First-principles data

## ordered Cd₀.₅Hg₀.₅Te [P-4m2]
DFT-r2SCAN results
softest optical mode frequency at q = 0 (negative if unstable): 22.76 cm-1

## rhenium molybdenum oxide (ReMoO₆) [P4mm]
DFT-r2SCAN results
softest optical mode frequency at q = 0 (negative if unstable): -32.55 cm-1

## ordered W₀.₅Mo₀.₅S₃ [P4/mmm]
PET-OMAD-S (machine-learned potential) results
softest optical mode frequency at q = 0 (negative if unstable): -96.94 cm-1

## ordered Hg₀.₅Mg₀.₅Se [P3m1]
MACE-MPA-0 (machine-learned potential) results
softest optical mode frequency at q = 0 (negative if unstable): 40.73 cm-1

## Si₃C₅ [P-43m]
DFT-r2SCAN results
softest optical mode frequency at q = 0 (negative if unstable): 394.9 cm-1

## YSc2N3 [C2/m], +1.5% biaxial strain in the (001) plane, other dimensions held
MACE-MPA-0+D3(BJ) (machine-learned potential) results
softest optical mode frequency at q = 0 (negative if unstable): 164.0 cm-1

## tin selenide (SnSe₂), freestanding sheet, under an in-plane biaxial strain of +1.2%
DFT (LDA) results
softest optical mode frequency at q = 0 (negative if unstable): 110.6 cm-1

## MgCd2ZnTe4 [Cm]
PET-OMat-S (machine-learned potential) results
softest optical mode frequency at q = 0 (negative if unstable): 31.41 cm-1

## ordered MoSSe₀.₇₅Te₀.₂₅ [P3m1]
GFN1-xTB (tight binding) results
remark: doubtful: it relaxed to a cell whose proportions differ from the given one's by over 8%
softest optical mode frequency at q = 0 (negative if unstable): 15.11 cm-1

## indium aluminum zinc oxide (InAlZnO₄) [R3m]
SevenNet-l3i5 (machine-learned potential) results
softest optical mode frequency at q = 0 (negative if unstable): 90.75 cm-1

## ruthenium cobalt iridium silicide (RuCoIr₂Si₈) [P2/m]
PET-OMat-S (machine-learned potential) results
softest optical mode frequency at q = 0 (negative if unstable): 56.48 cm-1

## ordered CsCl₀.₅Br₀.₅ [P4/mmm], (001) biaxial strain, ε = +2.4%
DFT-PBEsol results
softest optical mode frequency at q = 0 (negative if unstable): 32.77 cm-1

## AlPS₄ [I222], (001) biaxial strain, ε = +0.8%
DFT (LDA) results
softest optical mode frequency at q = 0 (negative if unstable): 72.95 cm-1

## ordered Mg₀.₂Zn₀.₈O [P6₃mc]
MACE-MPA-0 (machine-learned potential) results
softest optical mode frequency at q = 0 (negative if unstable): 32.98 cm-1

## ordered Hf₀.₂₅Zr₀.₂₅Ti₀.₅Si [Pm]
PET-OMat-S (machine-learned potential) results
softest optical mode frequency at q = 0 (negative if unstable): 134.0 cm-1

## alpha-PbO2-type SnO₂, ε_biax = +2% in the (010) plane, all other strains zero
DFT-PBEsol results
softest optical mode frequency at q = 0 (negative if unstable): 131.7 cm-1

## ordered CuGa₀.₅Al₀.₅O₂ [P2/m], with the lattice vectors of Cu₂InAlO₄
DFT-PBEsol results
softest optical mode frequency at q = 0 (negative if unstable): 59.56 cm-1

## sodium zinc arsenide (NaZnAs) [P4/nmm], (001) biaxial strain, ε = +2.25%
DFT-r2SCAN results
softest optical mode frequency at q = 0 (negative if unstable): 65.87 cm-1

## Hf₃GeO₈ [Cmmm]
DFT-PBEsol results
softest optical mode frequency at q = 0 (negative if unstable): 76.93 cm-1

## hcp Pd [P63/mmc]
DFT-r2SCAN results
softest optical mode frequency at q = 0 (negative if unstable): 59.51 cm-1

## Hf2Ti5IrSi8 [Pm]
PET-OMat-S (machine-learned potential) results
softest optical mode frequency at q = 0 (negative if unstable): 62.92 cm-1

## NbTaMo2 [Fm-3m]
DFT-PBE results
softest optical mode frequency at q = 0 (negative if unstable): 182.5 cm-1

## cubic BaTiO₃ [Pm-3m]
DFT-PBEsol results
softest optical mode frequency at q = 0 (negative if unstable): -201.5 cm-1

## ordered InP₀.₅As₀.₂₅Sb₀.₂₅ [R3m]
MACE-MPA-0+D3(BJ) (machine-learned potential) results
softest optical mode frequency at q = 0 (negative if unstable): 29.36 cm-1